First-principles data

cubic Y2NiZn (space group Fm-3m) by HSEsol => bulk modulus K 79 GPa